DFT results

The (001) surface plane of Tb<sub>2</sub>Rh<sub>3</sub>Sn<sub>5</sub> intermetallic in Cmc2<sub>1</sub>, orthorhombic (TbRh-terminated, with TbSn beneath and, on the other side, Sn-terminated, with RhSn beneath) was studied in r²SCAN, where its average surface energy equals 1.27 J m-2 and its isotropic part of the mean tensile surface stress equals 1.2 N/m.